Crystal & Space group & Case & Theory & Result \\
\hline
C1 N3 Zr4 & P4/mmm & neutral zirconium vacancy (site 3 of 3), biaxially strained by +2.4% in the (001) plane, cell of 32 atoms & GGA-PBEsol & density of states N(E) averaged over approximately E$_F$ ± 0.4 eV 0.265 states/eV per atom \\
Ag3 Pd1 (11-20) surface & P-6m2 & film thickness 7.0 Å & r²SCAN & density of states N(E) averaged over approximately E$_F$ ± 0.2 eV 0.429 states/eV per atom \\